First-principles data

At the r2SCAN meta-GGA level, the (104) symmetric tilt boundary with tilt axis [010] in C11b MoSi2 (remark: not checked against measurements) shows a grain boundary formation energy of 1.796 J/m2 and an excess volume per unit interface area of 0.18 Å.
At the r2SCAN+rVV10 level, the reaction Ru(acac)2(CO)2 → Ru(acac)2(CO)* + CO (Ru(acac)2(CO)2 = bis(acetylacetonato)dicarbonylruthenium) on model native oxide of Cu: Cu2O(100), bridging OH coverage 5.6 per nm² (1.43 nm² surface unit cell) shows a Ru–O separation at the saddle point for the bond that forms of 2.77 Å, a d_TS(Ru–C) of the bond cleaved in the reaction of 2.66 Å and a lower bound on the imaginary frequency of the transition state of 66 1/cm.
According to r2SCAN+rVV10//rev-vdW-DF2, the reaction Ti(C2H4)F3* → TiF3* + C2H4* on Al-terminated Al3Ti(110) (remark: this method puts whole depositions too far uphill; may include the slab's own magnetism) has a ΔE of reaction with adsorbates at infinite separation of 0.70 eV.
According to rev-vdW-DF2//r2SCAN+rVV10, the reaction Ru(EtCp)2 → Ru(EtCp)* + EtCp* (Ru(EtCp)2 = bis(ethylcyclopentadienyl)ruthenium) at a full inhibitor layer of acetylacetone (enol) (bound by Hacac → C5H7O2* + ½ H2; 3.3 per nm²) on clean (110) facet of Mo (1.54 nm² surface unit cell) (remark: not checked against measurements; a surface atom is drawn up, over an unknown barrier; from a constrained structure, not a true saddle; its electronic state is in doubt) has an E_TS relative to the separated reactants of 6.17 eV, an activation barrier relative to the adsorbed state of 6.75 eV and a TS energy on the inhibited surface relative to that on the uninhibited surface, each at its best site of 8.34 eV.